First-principles data

Task: estimate the DFT-LDA result for GaCaO in P4/nmm (on the lattice of CaGaN).
Answer: near-Fermi-level density of states (DOS, window half-width ≈ 0.2 eV) 0.262 states/eV per atom

Task: estimate the r²SCAN result for D022 tantalum trialuminide in I4/mmm (at 6 GPa).
Answer: near-Fermi-level density of states (DOS, window half-width ≈ 0.2 eV) 0.126 states/eV per atom

Q: What does BLYP give for B2 cobalt aluminide in Pm-3m (+2.25% biaxial strain in the (111) plane, other dimensions held)?
A: The near-Fermi-level density of states (DOS, window half-width ≈ 0.2 eV) is 0.526 states/eV per atom, the ⟨vF⟩ is 2.843 10⁵ m/s, the intraband plasma frequency ωp (isotropic average) is 3.881 eV, the unscreened plasma energy in the basal plane is 3.880 eV, the free-carrier plasma energy in the c direction is 3.885 eV and the (ρλ)_avg over directions is 17.08 10⁻¹⁶ Ω m².

Q: What does GGA-PBE give for AlCu2Co in P4/mmm (remark: doubtful)?
A: The near-Fermi-level density of states (DOS, window half-width ≈ 0.2 eV) is 0.488 states/eV per atom.

Task: estimate the WC result for CSi3 in P3m1.
Answer: near-Fermi-level density of states (DOS, window half-width ≈ 0.2 eV) 0.232 states/eV per atom and ⟨vF⟩ 5.622 10⁵ m/s

Q: What does r²SCAN give for Nb2TaTiC4 in P4/mmm?
A: The near-Fermi-level density of states (DOS, window half-width ≈ 0.2 eV) is 0.308 states/eV per atom.

Q: What does GGA-PBEsol give for W3Ta in Pm-3m (on the lattice of TaCo3)?
A: The near-Fermi-level density of states (DOS, window half-width ≈ 0.2 eV) is 0.969 states/eV per atom and the ⟨vF⟩ is 4.979 10⁵ m/s.

Task: estimate the PW91 result for ordered Ta0.5Nb0.5 in Pm-3m.
Answer: near-Fermi-level density of states (DOS, window half-width ≈ 0.2 eV) 1.521 states/eV per atom, ⟨vF⟩ 5.204 10⁵ m/s, VRH shear modulus G 46.18 GPa, Young's modulus (Voigt–Reuss–Hill average) 127.9 GPa, second-order elastic constant C11 256.7 GPa and second-order elastic constant C12 149.1 GPa

Task: estimate the GGA-PBEsol result for epsilon-dititanium nitride.
Answer: near-Fermi-level density of states (DOS, window half-width ≈ 0.2 eV) 0.480 states/eV per atom, VRH shear modulus G 126.2 GPa, Young's modulus (Voigt–Reuss–Hill average) 317.5 GPa, second-order elastic constant C11 321.6 GPa, second-order elastic constant C12 207.1 GPa and second-order elastic constant C13 113.0 GPa

Task: estimate the r²SCAN result for ordered Ta0.5Nb0.5C in P4/mmm.
Answer: near-Fermi-level density of states (DOS, window half-width ≈ 0.2 eV) 0.324 states/eV per atom and ⟨vF⟩ 8.951 10⁵ m/s

Task: estimate the AM05 result for γ-titanium aluminide.
Answer: near-Fermi-level density of states (DOS, window half-width ≈ 0.2 eV) 0.902 states/eV per atom, ⟨vF⟩ 3.728 10⁵ m/s, intraband plasma frequency ωp (isotropic average) 4.933 eV, unscreened plasma energy in the basal plane 5.099 eV, free-carrier plasma energy in the c direction 4.584 eV and (ρλ)_avg over directions 8.604 10⁻¹⁶ Ω m²

Task: estimate the WC result for titanium(IV) sulfide (TiS2) in I4_1/amd (remark: doubtful).
Answer: near-Fermi-level density of states (DOS, window half-width ≈ 0.2 eV) 0.297 states/eV per atom

Task: estimate the LAK result for Zr2VCN2 in P-3m1 (remark: doubtful).
Answer: near-Fermi-level density of states (DOS, window half-width ≈ 0.2 eV) 0.434 states/eV per atom

Q: What does r²SCAN give for B2 AgMg in Pm-3m (+4.5% biaxial strain in the (001) plane, other dimensions held)?
A: The near-Fermi-level density of states (DOS, window half-width ≈ 0.2 eV) is 0.279 states/eV per atom, the ⟨vF⟩ is 12.98 10⁵ m/s, the intraband plasma frequency ωp (isotropic average) is 8.397 eV, the unscreened plasma energy in the basal plane is 8.415 eV, the free-carrier plasma energy in the c direction is 8.360 eV and the (ρλ)_avg over directions is 9.620 10⁻¹⁶ Ω m².

Q: What does r²SCAN give for Al4La in I4/mmm?
A: The near-Fermi-level density of states (DOS, window half-width ≈ 0.2 eV) is 0.484 states/eV per atom.

Task: estimate the GGA-PBE result for HfZr2C in P6_3/mmc (on the lattice of Zr2RuC).
Answer: near-Fermi-level density of states (DOS, window half-width ≈ 0.2 eV) 0.393 states/eV per atom

Task: estimate the DFT-LDA result for ZrIn in P4/nmm.
Answer: near-Fermi-level density of states (DOS, window half-width ≈ 0.2 eV) 1.189 states/eV per atom and ⟨vF⟩ 3.300 10⁵ m/s

Task: estimate the r²SCAN+SOC result for ReGa2 in P63/mmc.
Answer: near-Fermi-level density of states (DOS, window half-width ≈ 0.2 eV) 0.361 states/eV per atom

Task: estimate the GGA-PBE result for WRuN in P4/nmm.
Answer: near-Fermi-level density of states (DOS, window half-width ≈ 0.2 eV) 0.709 states/eV per atom

Q: What does r²SCAN give for CsCl-type AgY?
A: The near-Fermi-level density of states (DOS, window half-width ≈ 0.2 eV) is 0.588 states/eV per atom and the ⟨vF⟩ is 6.144 10⁵ m/s.

Q: What does DFT-LDA give for β-GaCo?
A: The near-Fermi-level density of states (DOS, window half-width ≈ 0.2 eV) is 0.600 states/eV per atom, the ⟨vF⟩ is 2.807 10⁵ m/s, the VRH shear modulus G is 75.21 GPa, the Young's modulus (Voigt–Reuss–Hill average) is 202.3 GPa, the second-order elastic constant C11 is 262.9 GPa and the second-order elastic constant C12 is 195.2 GPa.

Task: estimate the PBEsol+SOC result for CsCl-type RuSc.
Answer: near-Fermi-level density of states (DOS, window half-width ≈ 0.2 eV) 0.921 states/eV per atom and ⟨vF⟩ 5.134 10⁵ m/s

Q: What does GGA-PBEsol give for rock-salt titanium monocarbide in Fm-3m (+1.6% biaxial strain in the (110) plane, other dimensions held)?
A: The near-Fermi-level density of states (DOS, window half-width ≈ 0.2 eV) is 0.153 states/eV per atom, the ⟨vF⟩ is 5.511 10⁵ m/s, the intraband plasma frequency ωp (isotropic average) is 3.555 eV, the (ρλ)_avg over directions is 23.98 10⁻¹⁶ Ω m², the E_strained − E_unstrained is 9.931 meV per atom and the mean biaxial stress (tension positive) is 9.710 GPa.

Task: estimate the revPBE result for AuLaGe in P6_3mc (-0.8% uniaxial strain along [0001]) (remark: doubtful).
Answer: near-Fermi-level density of states (DOS, window half-width ≈ 0.2 eV) 0.229 states/eV per atom